AsIn₃P₂ [No. 25], +2% biaxial strain in the (001) plane by PBEsol -> energy difference ΔE with respect to the unstrained lattice 5.258 meV per atom, ⟨σ∥⟩ (tension positive) 1.557 GPa
AlAs₂Ga [No. 156], +4.5% biaxial strain in the (0001) plane, other dimensions held by PET-OMat-S (machine-learned potential) -> energy difference ΔE with respect to the unstrained lattice 42.72 meV per atom, ⟨σ∥⟩ (tension positive) 5.773 GPa
N₄Si₂Zr [No. 6], +2% uniaxial strain along [100], other dimensions held by PET-OMAD-S (machine-learned potential) -> energy difference ΔE with respect to the unstrained lattice 2.345 meV per atom, tension-positive uniaxial stress 2.847 GPa
CN₃Ti₄ [No. 12], -0.8% uniaxial strain along [100] by GFN1-xTB (tight binding) -> energy difference ΔE with respect to the unstrained lattice 0.419 meV per atom, tension-positive uniaxial stress -2.393 GPa